Computed values

Within our DFT code (PBE-D4), CAN-type AlPO4 at 352 K and 3.6 bar (CF4 alone) is found to have a heat of adsorption of 35.4 kJ/mol, a barrier through the crystal of 0.157 RT and a log10 of the Henry constant in mmol/(g bar) of 1.02.

CFI (SiO<sub>2</sub>) at 1 bar and 380 K (SF<sub>6</sub> only) was studied in VASP (PBE-D3), where its heat of adsorption equals 37.5 kJ/mol and its barrier through the crystal equals 0.969 RT.